trigonal BeZnO<sub>2</sub> [P3m1], (11-20) surface, 8.9 Å film by DFT (PBE) → E<sub>vac</sub> − E<sub>VBM</sub> 5.95 eV
SnSb<sub>2</sub>Te<sub>4</sub>, atomically thin sheet by PBE+D3 → electron affinity (EA) 4.07 eV
rhombohedral ScGaAl<sub>2</sub>O<sub>6</sub> [R3] by DFT (PBEsol) → lattice constant a 4.987 Å, length of lattice vector c 13.35 Å
orthorhombic TiNiSi<sub>2</sub> [Pmn2<sub>1</sub>], (100) surface, 3.8 Å film by r2SCAN+rVV10 → DOS within ~0.2 eV of E<sub>F</sub> 0.577 states/eV per atom
L10 PdAu [P4/mmm] by DFT (r2SCAN) → mean atomic volume 16.2 Å^3/atom
rocksalt scandium nitride [Fm-3m], (110) surface, 9.6 Å film by DFT (r2SCAN) → electron affinity (EA) 2.72 eV
θ-Al2O3 [C2/m], (100) surface, 11.6 Å film by HSEsol → theoretical energy band gap 5.99 eV [experiment: bulk Al2O3 (θ, C2/m): band gap = 7.4 eV]
orthorhombic Zn<sub>2</sub>SSe [Pmc2<sub>1</sub>], (010) surface, 6.7 Å film by PBE+D3(BJ) → E<sub>vac</sub> − E<sub>VBM</sub> 5.61 eV
hexagonal LaHg<sub>2</sub> [P6/mmm], strontium dopant on a lanthanum site, under -3% of biaxial strain in the (0001) plane, 1 in 12 by DFT (PBE) → lattice constant a 4.933 Å, length of lattice vector c 3.825 Å, doped-site bond distance d<sub>avg</sub>, averaged over the 14 nearest neighbours 3.553 Å, change in average atomic volume 1.141 %
orthorhombic V<sub>2</sub>NbTa<sub>2</sub>C<sub>5</sub> [Immm], (001) surface, 7.7 Å film by DFT (PBEsol) → vacuum work function 4.24 eV
trigonal In<sub>3</sub>AlP<sub>4</sub> [P3m1], (11-20) surface, 10.2 Å film by DFT (PBEsol) → E<sub>vac</sub> − E<sub>VBM</sub> 5.39 eV
L12 TiZn3 [Pm-3m], neutral Ti-on-Zn antisite, 32-atom cell by RPBE (remark: doubtful: the average over energy may be far from the value at the Fermi level itself, and can even change the other way) → DOS within ~0.4 eV of E<sub>F</sub> 0.707 states/eV per atom
rocksalt tin arsenide [Fm-3m], (110) surface, 6.1 Å film by DFT (PBEsol) → mean NN distance 2.810 Å, separation of the film's two opposite outermost atomic planes 3.915 Å, minimum distance between any two atoms 2.807 Å
cubic Mg<sub>2</sub>SiO<sub>4</sub> (magnesium orthosilicate) [Fd-3m] by DFT (PBE) → ΔH<sub>f</sub> -2.80 eV per atom [experiment: formation enthalpy = -513.3 kcal/mol, or -3.18 eV/atom (spinel, 298 K)]
YScTa2O8 [P2] by hybrid DFT (HSE06) → theoretical energy band gap 5.80 eV
hexagonal TiTaSi<sub>2</sub> [P-6m2], (010) surface, 4.4 Å film by DFT (PBEsol) → surface energy 2.10 J/m²
rhombohedral ScIn<sub>3</sub>O<sub>6</sub> [R3], cadmium dopant on an indium site (site 2 of 3), 8.33% Cd by DFT-LDA → theoretical largest eigenvalue gap in the neighborhood of the Fermi level 1.797 eV, theoretical HOMO-LUMO gap 0.000 eV
triclinic Ba<sub>4</sub>Si<sub>3</sub>GeO<sub>12</sub> [P1] by MACE-MPA-0 (machine-learned potential) → ΔH<sub>f</sub> -2.95 eV per atom
tetragonal Pb<sub>4</sub>CdTe<sub>5</sub> [I4/m], iodine dopant on a tellurium site (next to 2 Cd and 4 Pb), 1 in 20 by DFT-LDA → theoretical HOMO-LUMO gap 0.000 eV
TiVGe2Si2 [C2] by DFT (PBEsol) → minimum distance between any two atoms 2.515 Å
RbC<sub>2</sub>N<sub>3</sub>, (100) slab, about 9 Å thick, with As for the outermost N by PBE0@PBE → theoretical minimum vertical band gap 3.900 eV
orthorhombic Ti<sub>2</sub>V<sub>2</sub>Si<sub>3</sub>Ge [Fmm2] by TPSS → DOS within ~0.4 eV of E<sub>F</sub> 0.628 states/eV per atom
V4Co4SnSi3 [P-43m] by PET-OMat-S (machine-learned potential) → ΔH<sub>f</sub> -0.40 eV per atom
ZnGeAs2 [R3m], (11-20) surface, 4.0 Å film by DFT (PBEsol) → surface energy 0.49 J/m²